DFT results

4H-SiC, Ni_Si, 4H polytype, charge -1, spin 3/2, on the hexagonal site of Si, about C3v symmetry, nucleus: Ni with 4 C at 1.97 to 1.99 Å, part of the defect and with the most spin | HSE06 (remark: transition-metal guests' couplings missed their lab check; the orbital term is left out, and may be large) | axial nickel-61 hyperfine coupling constant b (convention A∥ = a + 2b) 0.17 MHz
c-Si, Ni_Si, charge -1, spin 1/2, about Cs symmetry, nucleus: Ni with 4 Si at 2.23 to 2.27 Å, part of the defect and with the most spin | DD-PBE0 on HSE06 geometries (remark: transition-metal guests' couplings missed their lab check; not the lowest state that a search found; the ground state is unsure; the orbital term is left out, and may be large) | axial nickel-61 hyperfine coupling constant b (convention A∥ = a + 2b) 28.5 MHz
wurtzite GaN (P63mc), interstitial Ni, charge +1, spin 1/2, about Cs symmetry, nucleus: Ni with 3 N at 1.92 to 1.98 Å and 6 Ga at 2.31 to 2.46 Å, part of the defect and with the most spin | PBEsol on HSE06 geometries (remark: transition-metal guests' couplings missed their lab check; the orbital term is left out, and may be large) | axial nickel-61 hyperfine coupling constant b (convention A∥ = a + 2b) 65.0 MHz
m-HfO₂, Ni_Hf, charge 0, spin 1, about C1 symmetry, nucleus: Ni with 6 O at 1.86 to 2.18 Å, part of the defect and with the most spin | r2SCAN on HSE06 geometries (remark: transition-metal guests' couplings missed their lab check; the ground state is unsure; the orbital term is left out, and may be large) | axial nickel-61 hyperfine coupling constant b (convention A∥ = a + 2b) -32.1 MHz